{"formula": "S2Zr", "sg": "R-3m, no. 166", "case": "p-type conduction", "xc": "HSE06 with spin–orbit coupling", "highest power factor over relaxation time (300 K) [×10¹⁰ W/(m K² s)]": 14, "highest power factor over relaxation time (600 K) [×10¹⁰ W/(m K² s)]": 34, "highest power factor over relaxation time (900 K) [×10¹⁰ W/(m K² s)]": 62}
{"formula": "K2O4U", "sg": "I4/mmm, no. 139", "case": "p-type conduction", "xc": "r²SCAN with spin–orbit coupling", "highest power factor over relaxation time (300 K) [×10¹⁰ W/(m K² s)]": 8.5, "highest power factor over relaxation time (600 K) [×10¹⁰ W/(m K² s)]": 23, "highest power factor over relaxation time (900 K) [×10¹⁰ W/(m K² s)]": 37}
{"formula": "Ca8Sb6Sr", "sg": "R-3, no. 148", "case": "n-type carriers", "xc": "HSE06 with spin–orbit coupling", "highest power factor over relaxation time (300 K) [×10¹⁰ W/(m K² s)]": 12, "highest power factor over relaxation time (600 K) [×10¹⁰ W/(m K² s)]": 27, "highest power factor over relaxation time (900 K) [×10¹⁰ W/(m K² s)]": 38}
{"formula": "Hg4MgS5", "sg": "I-4m2, no. 119", "case": "p-type conduction", "xc": "r²SCAN with spin–orbit coupling", "remark": "The undoped crystal's own electrons and holes change the coefficient by 10 μV/K or more up to 10¹⁹ per cm³ at 600 K and up to 10¹⁹ at 900 K, and the second set's often at heavier doping and lower temperature too. Those values, of which some even have their sign reversed, hang on the gap, and on giving electrons and holes the same relaxation time. r2SCAN usually makes a gap too narrow. HSE06 gives these bands a gap of 0.94 eV", "highest power factor over relaxation time (300 K) [×10¹⁰ W/(m K² s)]": 7.8, "highest power factor over relaxation time (600 K) [×10¹⁰ W/(m K² s)]": 19, "highest power factor over relaxation time (900 K) [×10¹⁰ W/(m K² s)]": 35}
{"formula": "MgGe2O5", "sg": "C2/c", "case": "electrons", "xc": "HSE06 with spin–orbit coupling", "highest power factor over relaxation time (300 K) [×10¹⁰ W/(m K² s)]": 2.3, "highest power factor over relaxation time (600 K) [×10¹⁰ W/(m K² s)]": 6.6, "highest power factor over relaxation time (900 K) [×10¹⁰ W/(m K² s)]": 12}
{"formula": "Ba2CdO6U", "sg": "Fm-3m, no. 225", "case": "n-type carriers", "xc": "r²SCAN with spin–orbit coupling", "remark": "The undoped crystal's own electrons and holes change the coefficient by 10 μV/K or more up to 10¹⁹ per cm³ at 900 K, and the second set's often at heavier doping and lower temperature too. Those values, of which some even have their sign reversed, hang on the gap, and on giving electrons and holes the same relaxation time. r2SCAN usually makes a gap too narrow. HSE06 gives these bands a gap of 3.32 eV; The electrons are so heavy that they may hop rather than move in bands, which the calculation assumes", "highest power factor over relaxation time (300 K) [×10¹⁰ W/(m K² s)]": 0.15, "highest power factor over relaxation time (600 K) [×10¹⁰ W/(m K² s)]": 0.076, "highest power factor over relaxation time (900 K) [×10¹⁰ W/(m K² s)]": 0.051}
{"formula": "LaO6ScTe", "sg": "P-31c, no. 163", "case": "p-type conduction", "xc": "r²SCAN with spin–orbit coupling", "highest power factor over relaxation time (300 K) [×10¹⁰ W/(m K² s)]": 11, "highest power factor over relaxation time (600 K) [×10¹⁰ W/(m K² s)]": 16, "highest power factor over relaxation time (900 K) [×10¹⁰ W/(m K² s)]": 17}
{"formula": "HgO2Zn", "sg": "R-3m, no. 166", "case": "n-type carriers", "xc": "HSE06 with spin–orbit coupling", "highest power factor over relaxation time (300 K) [×10¹⁰ W/(m K² s)]": 17, "highest power factor over relaxation time (600 K) [×10¹⁰ W/(m K² s)]": 49, "highest power factor over relaxation time (900 K) [×10¹⁰ W/(m K² s)]": 86}
{"formula": "mazorite (Ba3O8P2)", "case": "p-type conduction", "xc": "r²SCAN with spin–orbit coupling", "highest power factor over relaxation time (300 K) [×10¹⁰ W/(m K² s)]": 13, "highest power factor over relaxation time (600 K) [×10¹⁰ W/(m K² s)]": 20, "highest power factor over relaxation time (900 K) [×10¹⁰ W/(m K² s)]": 20}
{"formula": "AsPSiZn", "sg": "I2_12_12_1, no. 24", "case": "p-type conduction", "xc": "HSE06 with spin–orbit coupling", "highest power factor over relaxation time (300 K) [×10¹⁰ W/(m K² s)]": 12, "highest power factor over relaxation time (600 K) [×10¹⁰ W/(m K² s)]": 41, "highest power factor over relaxation time (900 K) [×10¹⁰ W/(m K² s)]": 77}
{"formula": "AsSeTe", "sg": "C2/m, no. 12", "case": "p-type conduction", "xc": "r²SCAN with spin–orbit coupling", "remark": "The undoped crystal's own electrons and holes change the coefficient by 10 μV/K or more up to 10¹⁹ per cm³ at 600 K and up to 10¹⁹ at 900 K, and the second set's often at heavier doping and lower temperature too. Those values hang on the gap, and on giving electrons and holes the same relaxation time. r2SCAN usually makes a gap too narrow. HSE06 gives these bands a gap of 0.43 eV", "highest power factor over relaxation time (with a coefficient of at least 100 microvolt per K, 300 K) [×10¹⁰ W/(m K² s)]": 18}
{"formula": "AgMgSb", "sg": "F-43m, no. 216", "case": "n-type carriers", "xc": "r²SCAN with spin–orbit coupling", "remark": "The undoped crystal's own electrons and holes change the coefficient by 10 μV/K or more up to 10²¹ per cm³ at 300 K, up to 10²¹ at 600 K and up to 10²¹ at 900 K, and the second set's often at heavier doping and lower temperature too. Those values hang on the overlap, and on giving electrons and holes the same relaxation time. r2SCAN can close a real gap. HSE06 gives these bands no gap", "highest power factor over relaxation time (300 K) [×10¹⁰ W/(m K² s)]": 0.79, "highest power factor over relaxation time (600 K) [×10¹⁰ W/(m K² s)]": 3.1, "highest power factor over relaxation time (900 K) [×10¹⁰ W/(m K² s)]": 6.8}